DFT results

The reaction WF6 → WF5* + F* at a full inhibitor layer of (dimethylamino)trimethylsilane (bound by SiMe3(NMe2) + H* → SiC3H9* + C2H7N; 2.8 per nm²), less one molecule per cell, on amorphous SiO2 surface bearing 4.1 OH groups per nm² (1.45 nm² cell) was studied in optB88-vdW//r2SCAN+rVV10 (remark: not checked against measurements; one patch of a glass that a learned potential made; the slab has a lower form), where its ΔE, separated reactants → adsorbed products equals -0.67 eV.

Within rev-vdW-DF2//r2SCAN+rVV10, the reaction SiH2I2 → SiH2I* + I* at a full inhibitor layer of butanethiol (bound by BuSH → C4H9S* + ½ H2; 5.6 per nm²), less one molecule per cell, on bare TiN(100) (1.78 nm² cell) (remark: not checked against measurements; the reference layer relaxed to a lower form) is found to have a ΔE, separated reactants → adsorbed products of -0.39 eV.

Within ωB97M-V//r2SCAN+rVV10, the reaction [C4H7O2]* + HfCl4 → Cl* + [C4H7O2]HfCl3 at a full inhibitor layer of butanoic acid (bound by nPrCOOH + NH2* → C4H7O2* + NH3; 4.3 per nm²) on amorphous Si3N4 with 4.3×10¹⁴ cm⁻² NH2 and 4.3×10¹⁴ cm⁻² NH (1.16 nm² cell) (remark: not checked against measurements; its edge-sharing tetrahedra may be unusually reactive; one patch of a glass that a learned potential made; the separated products may be too high; the slab has a lower form) is found to have an energy of the separated products relative to the separated reactants of 0.30 eV.

the reaction CH3CC(O)CHC* → CH3C* + CCHCO* on Ru(0001) was studied in rev-vdW-DF2 (remark: not checked against measurements), where its ΔE_rxn (species adsorbed separately) equals -0.80 eV.

the surface reaction CN* → C* + N* over the Si-terminated (111) plane of CoSi2 was studied in optB88-vdW//rev-vdW-DF2 (remark: not checked against measurements; the surface itself rearranges), where its ΔE_rxn (species adsorbed separately) equals 1.55 eV.

Within optB88-vdW//r2SCAN+rVV10, the reaction WCl5 → WCl4* + Cl* at a full inhibitor layer of bis(dimethylamino)dimethylsilane (bound by SiMe2(NMe2)2 → SiC4H12N* + C2H6N*; 1.3 per nm²) on bare W(110) (1.48 nm² cell) (remark: not checked against measurements) is found to have a ΔE, separated reactants → adsorbed products of -3.24 eV.

Within r2SCAN+rVV10//rev-vdW-DF2, splitting of CHCCHC* into co-products CCHC* and CH* on the (111) face of rhodium (remark: not checked against measurements; the slab's lower magnetic state isn't used) is found to have a ΔE_rxn (species adsorbed separately) of 0.02 eV.

Within r2SCAN+rVV10//rev-vdW-DF2, CH2N* → HCN* + H* on Ir(111) (remark: not checked against measurements) is found to have a ΔE_rxn (species adsorbed separately) of 0.24 eV.

Within rev-vdW-DF2, the surface reaction H2O_ads → OH_ads + H_ads on Mo(110) with 2.7 × 10¹⁴ cm⁻² of preadsorbed CH2CHCH2 (1.12 nm² cell) (remark: not checked against measurements) is found to have a ΔE_rxn (species adsorbed separately) of -1.39 eV.

the reaction CCC* → C2* + C* on Al/Rh-terminated RhAl(110) was studied in r2SCAN+rVV10//rev-vdW-DF2 (remark: not checked against measurements), where its ΔE_rxn (species adsorbed separately) equals -0.09 eV.

The reaction SiMe3(NMe2) → SiMe3* + NMe2* (SiMe3(NMe2) = (dimethylamino)trimethylsilane) on amorphous Al2O3 surface bearing 7.2 OH groups per nm² (1.11 nm² cell) was studied in HSE06-D3(BJ)//r2SCAN+rVV10 (remark: not checked against measurements; one patch of a glass that a learned potential made; the slab has a lower form), where its ΔE, separated reactants → adsorbed products equals 0.01 eV.

The reaction O-H* + Ru(EtCp)2 → O-Ru(EtCp)* + EtCpH (Ru(EtCp)2 = bis(ethylcyclopentadienyl)ruthenium) at a full inhibitor layer of bis(dimethylamino)dimethylsilane (bound by SiMe2(NMe2)2 + H* → SiC4H12N* + C2H7N; 2.0 per nm²) on amorphous TiO2 surface bearing 4.1 OH groups per nm² (1.46 nm² cell) was studied in r2SCAN+rVV10 (remark: not checked against measurements; one patch of a glass that a learned potential made), where its ΔE, separated reactants → adsorbed products equals 0.92 eV and its energy of the separated products relative to the separated reactants equals 1.90 eV.

Within RPBE//rev-vdW-DF2, the reaction CH3O* → HCHO* + H* on Si-terminated tetragonal MoSi2(112) (remark: not checked against measurements) is found to have a ΔE_rxn (species adsorbed separately) of 0.50 eV.

Within optB88-vdW//rev-vdW-DF2, CH2CHC(a) → CHCHC(a) + H(a) on the Al-terminated (110) face of Al3Ti (remark: not checked against measurements) is found to have a ΔE_rxn (species adsorbed separately) of 0.22 eV.

Within rev-vdW-DF2, CH3C(CH)N* + O* → CH3C(C)N* + OH* on Co(0001) (remark: not checked against measurements) is found to have a ΔE_rxn (species adsorbed separately) of 0.36 eV.

Within rev-vdW-DF2, the reaction CH3NHCH* → CH3NHC* + H* on Ni-terminated δ-Ni2Si(100) (axes b < a < c) (remark: not checked against measurements) is found to have a ΔE_rxn (species adsorbed separately) of 0.37 eV.